At the DFT (r2SCAN) level, interstitial H paired with Ti substituting for Cu in cubic copper (Cu) (Fm-3m) (1.87 Å pair in a 108-site cell, 3 host atoms common to both first shells, H–Cu coordination number 3) shows an excess relaxation volume of the pair over the two separated defects combined of 1.6 Å³, a maximum host-atom displacement of 0.15 Å, a QTAIM atomic charge q(Ti) of 1.41 e, a minimum Ti-Cu distance of 2.55 Å, a Ti off-site displacement of 0.03 Å and a QTAIM atomic charge q(H) of -0.36 e.